First-principles data

HSE06 ΔSCF on r2SCAN+rVV10 geometries predicts that a Cl atom (bonded to Zr of the surface; accepting 2 H bonds from O) of reacted HCl (split into Cl (on Zr) and H (on O)) on hydroxylated (-111) face of monoclinic-phase ZrO2 bearing 4.5 bridging OH groups per square nanometer (adsorption density 0.75 nm⁻²) (remark: not checked against measurements; other products may be lower) has a Cl 2p3/2 core-level shift with respect to H-bound Cl in gaseous HCl of -4.51 eV.
r2SCAN+rVV10 predicts that the reaction Ru(tmm)(CO)3 → Ru(tmm)(CO)2* + CO* (Ru(tmm)(CO)3 = tricarbonyl(trimethylenemethane)ruthenium) at a full inhibitor layer of aniline (bound by aniline → C6H6N* + ½ H2; 1.9 per nm²) on bare Ru(0001) surface (1.57 nm² periodic slab model) has a q_Bader of the reacting C atom at the transition state of 0.70 e.
LC-ωPBE-D3(BJ)/SMD//B3LYP-D4 gives the Si–Ge bond-breaking reaction of the SiGe model cluster Si(GeH3)(OH)2-GeH3 with HO2⁻ (O–O bond retained) in water (with 3 extra explicit water molecules and 1 M etchant, via an associative route) (remark: this method missed its lab check; ωB97M-V's barriers for Ge and SiGe are far above those from measured etch rates) a Gibbs free energy barrier at 25 °C (largest rise from the reactants or any preceding minimum) of 43.7 kJ/mol and a log10 of the Eyring rate constant per bond (s⁻¹) at 25 °C and 1 M etchant of 5.1.
transition-state theory on ωB97M-V//r2SCAN+rVV10 gives the reaction O-H* + Hf(OtBu)4 → O-Hf(OtBu)3* + tBuOH (Hf(OtBu)4 = tetrakis(tert-butoxo)hafnium) at a full inhibitor layer of acetic acid (bound by AcOH + OH* → C2H3O2* + H2O; 3.4 per nm²), less one molecule per cell, on amorphous SiO2 with 4.1 OH/nm² (at a gas pressure of 10 Pa, in a 1.45 nm² simulation cell) (remark: not checked against measurements; an unconfirmed saddle; one patch of a glass that a learned potential made; the slab has a lower form; with estimated vibrations) an Arrhenius activation energy of the reaction from the adsorbed state at 250 °C of 0.25 eV, a log10 of the forward rate constant from the adsorbed state (s⁻¹) at 250 °C of 10.6, a decadic logarithm of the reverse reaction rate constant, k in s⁻¹, at 250 °C of 6.6 and a log10 of the reaction probability per surface collision at 250 °C of -1.1.